Simulation summary

Compound & Symmetry & Theory & Result \\
\hline
Zn$_2$PtSr & Pnma & r2SCAN & imaginary part of the dielectric constant due to interband transitions at 3 eV 11; imaginary part of the dielectric constant due to interband transitions at 5 eV 4.9 \\
CoMn$_7$ & Im$\bar{3}$m & r2SCAN & imaginary part of the dielectric constant due to interband transitions at 3 eV 13; imaginary part of the dielectric constant due to interband transitions at 5 eV 8.6 \\
SnAl$_3$La$_2$ & Pmm2 & r2SCAN & imaginary part of the dielectric constant due to interband transitions at 3 eV 16; imaginary part of the dielectric constant due to interband transitions at 5 eV 9.2 \\
SnIn$_2$Mg & P4/mmm & r2SCAN & imaginary part of the dielectric constant due to interband transitions at 3 eV 6.9; imaginary part of the dielectric constant due to interband transitions at 5 eV 1.4 \\
TaSc$_2$MgN$_4$ & P2/m & r2SCAN & imaginary part of the dielectric constant due to interband transitions at 0.5 eV 2.1; imaginary part of the dielectric constant due to interband transitions at 0.75 eV 0.53; imaginary part of the dielectric constant due to interband transitions at 1 eV 0.45; imaginary part of the dielectric constant due to interband transitions at 1.25 eV 2.7; imaginary part of the dielectric constant due to interband transitions at 1.5 eV 1.8; imaginary part of the dielectric constant due to interband transitions at 2 eV 0.64 \\
IrMg$_3$La & P2$_1$/m & r2SCAN & imaginary part of the dielectric constant due to interband transitions at 3 eV 10; imaginary part of the dielectric constant due to interband transitions at 5 eV 5.3 \\
Al$_2$AuMg$_8$ & Immm & r2SCAN & imaginary part of the dielectric constant due to interband transitions at 3 eV 7.4; imaginary part of the dielectric constant due to interband transitions at 5 eV 1.3 \\
IrNi$_9$Ge$_2$ & P4/mmm & r2SCAN & imaginary part of the dielectric constant due to interband transitions at 3 eV 13; imaginary part of the dielectric constant due to interband transitions at 5 eV 6.7 \\
D019 InTi$_3$ & - & r2SCAN & imaginary part of the dielectric constant due to interband transitions at 3 eV 15; imaginary part of the dielectric constant due to interband transitions at 5 eV 7.0 \\
Ni$_6$GeSi & P4/mmm & r2SCAN & imaginary part of the dielectric constant due to interband transitions at 3 eV 8.0; imaginary part of the dielectric constant due to interband transitions at 5 eV 7.5 \\
Sn$_4$IrLi & I4/mcm & r2SCAN & imaginary part of the dielectric constant due to interband transitions at 3 eV 21; imaginary part of the dielectric constant due to interband transitions at 5 eV 9.5 \\
Sc2ZrCo & P4/mmm & r2SCAN & imaginary part of the dielectric constant due to interband transitions at 0.5 eV 67; imaginary part of the dielectric constant due to interband transitions at 0.75 eV 43; imaginary part of the dielectric constant due to interband transitions at 1 eV 28; imaginary part of the dielectric constant due to interband transitions at 1.25 eV 26; imaginary part of the dielectric constant due to interband transitions at 1.5 eV 23; imaginary part of the dielectric constant due to interband transitions at 2 eV 21 \\
Y2ZnSi2 & P4/mbm & r2SCAN & imaginary part of the dielectric constant due to interband transitions at 3 eV 17; imaginary part of the dielectric constant due to interband transitions at 5 eV 8.6 \\
In$_9$Ag$_2$Y$_3$ & Immm & r2SCAN & imaginary part of the dielectric constant due to interband transitions at 0.5 eV 71; imaginary part of the dielectric constant due to interband transitions at 0.75 eV 48; imaginary part of the dielectric constant due to interband transitions at 1 eV 44; imaginary part of the dielectric constant due to interband transitions at 1.25 eV 34; imaginary part of the dielectric constant due to interband transitions at 1.5 eV 34; imaginary part of the dielectric constant due to interband transitions at 2 eV 26 \\
SrPdCu2Si & Imm2 & r2SCAN & imaginary part of the dielectric constant due to interband transitions at 0.5 eV 35; imaginary part of the dielectric constant due to interband transitions at 0.75 eV 27; imaginary part of the dielectric constant due to interband transitions at 1 eV 19; imaginary part of the dielectric constant due to interband transitions at 1.25 eV 29; imaginary part of the dielectric constant due to interband transitions at 1.5 eV 19; imaginary part of the dielectric constant due to interband transitions at 2 eV 13 \\
Pt$_6$Y$_2$B & P$\bar{3}$m1 & r2SCAN & imaginary part of the dielectric constant due to interband transitions at 3 eV 23; imaginary part of the dielectric constant due to interband transitions at 5 eV 8.9 \\
Pd$_2$Rh$_2$Ni & P$\bar{3}$m1 & r2SCAN & imaginary part of the dielectric constant due to interband transitions at 3 eV 14; imaginary part of the dielectric constant due to interband transitions at 5 eV 4.9 \\
In$_2$ZnNi$_2$ & P$\bar{3}$m1 & r2SCAN & imaginary part of the dielectric constant due to interband transitions at 3 eV 14; imaginary part of the dielectric constant due to interband transitions at 5 eV 8.3 \\
In$_3$MgBa & I4mm & r2SCAN & imaginary part of the dielectric constant due to interband transitions at 3 eV 13; imaginary part of the dielectric constant due to interband transitions at 5 eV 3.0 \\
Sn$_4$SrBa & F$\bar{4}$3m & r2SCAN & imaginary part of the dielectric constant due to interband transitions at 0.5 eV 299; imaginary part of the dielectric constant due to interband transitions at 0.75 eV 158; imaginary part of the dielectric constant due to interband transitions at 1 eV 59; imaginary part of the dielectric constant due to interband transitions at 1.25 eV 29; imaginary part of the dielectric constant due to interband transitions at 1.5 eV 17; imaginary part of the dielectric constant due to interband transitions at 2 eV 11 \\
GaV$_3$Ta$_2$ & R$\bar{3}$m & r2SCAN & imaginary part of the dielectric constant due to interband transitions at 0.5 eV 132; imaginary part of the dielectric constant due to interband transitions at 0.75 eV 66; imaginary part of the dielectric constant due to interband transitions at 1 eV 40; imaginary part of the dielectric constant due to interband transitions at 1.25 eV 31; imaginary part of the dielectric constant due to interband transitions at 1.5 eV 29; imaginary part of the dielectric constant due to interband transitions at 2 eV 28 \\
L21 Rh$_2$MnHf & - & r2SCAN & imaginary part of the dielectric constant due to interband transitions at 3 eV 15; imaginary part of the dielectric constant due to interband transitions at 5 eV 14 \\
ScTe$_3$ & P2$_1$/m & r2SCAN+rVV10 & imaginary part of the dielectric constant due to interband transitions at 0.5 eV 17; imaginary part of the dielectric constant due to interband transitions at 0.75 eV 13; imaginary part of the dielectric constant due to interband transitions at 1 eV 12; imaginary part of the dielectric constant due to interband transitions at 1.25 eV 12; imaginary part of the dielectric constant due to interband transitions at 1.5 eV 12; imaginary part of the dielectric constant due to interband transitions at 2 eV 9.9 \\
SnFe$_4$V & F$\bar{4}$3m & r2SCAN & imaginary part of the dielectric constant due to interband transitions at 3 eV 16; imaginary part of the dielectric constant due to interband transitions at 5 eV 7.8 \\